* inverse spinel copper ferrite (Imma, No. 74): r²SCAN density 5.42 g/cm³, energy above competing phases 28 meV/atom, cohesive energy 4.91 eV/atom [expt.: CuFe2O4 (spinel): density 5.42 g/cm³ (293 K)]
* Ba3Mn4As2P4 (Pmm2, No. 25): r²SCAN density 4.99 g/cm³, energy above competing phases 18 meV/atom, cohesive energy 3.96 eV/atom
* HfMn2 (P6_3/mmc, No. 194): r²SCAN calculated band gap 0.00 eV
* BaTe2Cl (Cmcm): optB86b-vdW volume 32.2 Å³ per atom
* NiCoSe2 (Pmma, No. 51): r²SCAN energy of formation -0.26 eV per atom
* LiSnTe2 (I4_1/amd, No. 141): r²SCAN energy of formation -0.55 eV per atom
* LiSrGaAs2 (P3m1, No. 156): r²SCAN volume 22.9 Å³ per atom
* Hf2Re3Os (Ama2, No. 40): r²SCAN volume 17.0 Å³ per atom
* CdRuBr6 (C2, No. 5): r2SCAN+rVV10 density 4.99 g/cm³, cohesive energy 2.71 eV/atom
* BaAu2 (Pnma, No. 62): GGA-PBE density 9.73 g/cm³, energy above competing phases 145 meV/atom, cohesive energy 3.27 eV/atom, states at Fermi level 0.25 per eV per atom
* D0a MoNi3: r²SCAN density 9.79 g/cm³, cohesive energy 4.95 eV/atom, states at Fermi level 0.75 per eV per atom
* CoFe2O2F4 (P21): r2SCAN+U spin polarisation of a current along its best direction 0.0 %, largest altermagnetic splitting 0.00 eV, mean altermagnetic splitting 0.000 eV, lead of the best altermagnetic order over the best other -0.4 meV per magnetic atom